Si–O bond cleavage in Si(OH)₃-OSiH₃ (a cluster model of SiO₂) by H₃PO₄ in aqueous solution, 1 further explicit water, etchant at 1 mol/L, associative path by ωB97M-V/SMD//B3LYP-D4 (remark: this method missed its lab check) -> gas-phase electronic part of the Gibbs energy barrier at 25 °C -36.2 kJ/mol, continuum solvation part of the Gibbs energy barrier at 25 °C 43.9 kJ/mol, zero-point part of the Gibbs energy barrier at 25 °C 7.6 kJ/mol, thermal enthalpy part of the Gibbs energy barrier at 25 °C -7.1 kJ/mol, entropic (-TΔS) part of the Gibbs energy barrier at 25 °C 68.7 kJ/mol
aqueous cleavage of the Si-C bond of Si(OH)F2-CH2SiH3 (a cluster model of SiC or SiCO) by OH⁻ with N(CH3)4⁺, 3 further explicit waters, etchant at 1 mol/L, its parts already together, associative path by ωB97M-V/SMD//B3LYP-D4 (remark: this method missed its lab check) -> gas-phase electronic part of the Gibbs energy barrier at 25 °C 149.6 kJ/mol, continuum solvation part of the Gibbs energy barrier at 25 °C -9.0 kJ/mol, zero-point part of the Gibbs energy barrier at 25 °C -12.8 kJ/mol, thermal enthalpy part of the Gibbs energy barrier at 25 °C 0.9 kJ/mol, entropic (-TΔS) part of the Gibbs energy barrier at 25 °C -1.9 kJ/mol
reaction of the OH⁻ anion with Ge(SiH₃)(OH)₂–SiH₃ (model compound for SiGe) that cleaves the Ge–Si linkage in water, 1 further explicit water, etchant at 1 mol/L, associative path by ωB97M-V/SMD//B3LYP-D4 (remark: this method missed its lab check; with so few waters the barrier may be far off; ωB97M-V's barriers for Ge and SiGe are far above those from measured etch rates) -> gas-phase electronic part of the Gibbs energy barrier at 25 °C 43.4 kJ/mol, continuum solvation part of the Gibbs energy barrier at 25 °C 29.0 kJ/mol, zero-point part of the Gibbs energy barrier at 25 °C -14.6 kJ/mol, thermal enthalpy part of the Gibbs energy barrier at 25 °C -2.0 kJ/mol, entropic (-TΔS) part of the Gibbs energy barrier at 25 °C 3.4 kJ/mol
breaking of the Si-C bond by H2O attack on Si(OH)₃-CH₃ (a molecular model of low-k organosilicate) in aqueous media, no further explicit waters, etchant at 1 mol/L, direct path with no adduct by ωB97M-V/SMD//B3LYP-D4 (remark: this method missed its lab check) -> gas-phase electronic part of the Gibbs energy barrier at 25 °C 158.5 kJ/mol, continuum solvation part of the Gibbs energy barrier at 25 °C 21.6 kJ/mol, zero-point part of the Gibbs energy barrier at 25 °C 2.1 kJ/mol, thermal enthalpy part of the Gibbs energy barrier at 25 °C -5.4 kJ/mol, entropic (-TΔS) part of the Gibbs energy barrier at 25 °C 33.6 kJ/mol
wet-etch step in which F⁻(aq) cleaves the B-O bond of B(OH)₂-OSi(OH)₃ (model cluster for borosilicate glass), 2 further explicit waters, etchant at 1 mol/L, associative path by ωB97M-V/SMD//B3LYP-D4 (remark: this method missed its lab check) -> gas-phase electronic part of the Gibbs energy barrier at 25 °C 82.0 kJ/mol, continuum solvation part of the Gibbs energy barrier at 25 °C -6.7 kJ/mol, zero-point part of the Gibbs energy barrier at 25 °C -3.4 kJ/mol, thermal enthalpy part of the Gibbs energy barrier at 25 °C 0.2 kJ/mol, entropic (-TΔS) part of the Gibbs energy barrier at 25 °C -1.0 kJ/mol
aqueous cleavage of the Si-H bond of Si(OH)-H at an edge of a ten-atom, H-capped silicon cage mimicking a (100) face, by NH₂O⁻, 3 further explicit waters, etchant at 1 mol/L, associative path by ωB97M-V/SMD//B3LYP-D4 (remark: this method missed its lab check) -> gas-phase electronic part of the Gibbs energy barrier at 25 °C 58.7 kJ/mol, continuum solvation part of the Gibbs energy barrier at 25 °C 6.4 kJ/mol, zero-point part of the Gibbs energy barrier at 25 °C -18.3 kJ/mol, thermal enthalpy part of the Gibbs energy barrier at 25 °C -1.4 kJ/mol, entropic (-TΔS) part of the Gibbs energy barrier at 25 °C 6.8 kJ/mol
the aqueous cleavage of the Si-O bond of Si(CH3)2(OH)-OSi(OH)3 (a cluster model of a low-k organosilicate) by F⁻ with NH4⁺, 3 further explicit waters, etchant at 1 mol/L, its parts already together, associative path by ωB97M-V/SMD//B3LYP-D4 (remark: this method missed its lab check) -> gas-phase electronic part of the Gibbs energy barrier at 25 °C 0.3 kJ/mol, continuum solvation part of the Gibbs energy barrier at 25 °C -9.7 kJ/mol, zero-point part of the Gibbs energy barrier at 25 °C 16.6 kJ/mol, thermal enthalpy part of the Gibbs energy barrier at 25 °C -5.1 kJ/mol, entropic (-TΔS) part of the Gibbs energy barrier at 25 °C 67.2 kJ/mol
the aqueous cleavage of the Nb-O bond of NbO(OH)2-ONbO(OH)2 (a cluster model of Nb2O5) by HF, 3 further explicit waters, etchant at 1 mol/L, a path on which the metal first binds the new group by ωB97M-V/SMD//B3LYP-D4 (remark: this method missed its lab check; the metal has fewer neighbors than in many solids, so may react far more easily than its film; the metal may hold too few waters; ωB97M-V's barriers on metals are below measured ones; forms with a further bridge, which can be much lower, were left out) -> gas-phase electronic part of the Gibbs energy barrier at 25 °C 47.6 kJ/mol, continuum solvation part of the Gibbs energy barrier at 25 °C -3.5 kJ/mol, zero-point part of the Gibbs energy barrier at 25 °C -6.8 kJ/mol, thermal enthalpy part of the Gibbs energy barrier at 25 °C -2.0 kJ/mol, entropic (-TΔS) part of the Gibbs energy barrier at 25 °C 2.0 kJ/mol
oxidation of the Si–Ge bond in the SiGe cluster model SiH(OH)₂-GeH₃ by ClO⁻ in water, 3 further explicit waters, etchant at 1 mol/L, multistep oxidation by ωB97M-V/SMD//B3LYP-D4 (remark: this method missed its lab check; only the oxidant's O transfer was searched, and its Cl transfer may be much faster; ωB97M-V's barriers for Ge and SiGe are far above those from measured etch rates) -> gas-phase electronic part of the Gibbs energy barrier at 25 °C -86.1 kJ/mol, continuum solvation part of the Gibbs energy barrier at 25 °C 51.4 kJ/mol, zero-point part of the Gibbs energy barrier at 25 °C 11.5 kJ/mol, thermal enthalpy part of the Gibbs energy barrier at 25 °C -2.1 kJ/mol, entropic (-TΔS) part of the Gibbs energy barrier at 25 °C 60.0 kJ/mol
OH⁻/N(CH₃)₄⁺ etching of the Ge-H bond of the GeH(SiH₃)₂-H cluster (model for SiGe) in water, 3 further explicit waters, etchant at 1 mol/L, its parts already together, direct path with no adduct by ωB97M-V/SMD//B3LYP-D4 (remark: this method missed its lab check; rough, as its top isn't a saddle; ωB97M-V's barriers for Ge and SiGe are far above those from measured etch rates) -> gas-phase electronic part of the Gibbs energy barrier at 25 °C 82.0 kJ/mol, continuum solvation part of the Gibbs energy barrier at 25 °C -3.3 kJ/mol, zero-point part of the Gibbs energy barrier at 25 °C -3.1 kJ/mol, thermal enthalpy part of the Gibbs energy barrier at 25 °C 3.4 kJ/mol, entropic (-TΔS) part of the Gibbs energy barrier at 25 °C 45.5 kJ/mol
wet-chemical oxidation of the Si-Ge bond in SiGe (Si(OH)₃-GeH₃ cluster) by F⁻-containing aqueous H₂O₂, 3 further explicit waters, etchant at 1 mol/L, its parts already together, multistep oxidation by ωB97M-V/SMD//B3LYP-D4 (remark: this method missed its lab check; ωB97M-V's barriers for Ge and SiGe are far above those from measured etch rates) -> gas-phase electronic part of the Gibbs energy barrier at 25 °C 85.8 kJ/mol, continuum solvation part of the Gibbs energy barrier at 25 °C -28.2 kJ/mol, zero-point part of the Gibbs energy barrier at 25 °C -7.6 kJ/mol, thermal enthalpy part of the Gibbs energy barrier at 25 °C 2.1 kJ/mol, entropic (-TΔS) part of the Gibbs energy barrier at 25 °C -2.8 kJ/mol
aqueous cleavage of the Si-Si bond of Si(OH)₂-Si on an edge of a ten-atom silicon cage capped with H, as on a (100) face (a cluster model of silicon), by HF₂⁻ with NH₄⁺, 3 further explicit waters, etchant at 1 mol/L, its parts already together, associative path by ωB97M-V/SMD//B3LYP-D4 (remark: this method missed its lab check) -> gas-phase electronic part of the Gibbs energy barrier at 25 °C -7.4 kJ/mol, continuum solvation part of the Gibbs energy barrier at 25 °C -14.3 kJ/mol, zero-point part of the Gibbs energy barrier at 25 °C 11.2 kJ/mol, thermal enthalpy part of the Gibbs energy barrier at 25 °C -2.0 kJ/mol, entropic (-TΔS) part of the Gibbs energy barrier at 25 °C 60.9 kJ/mol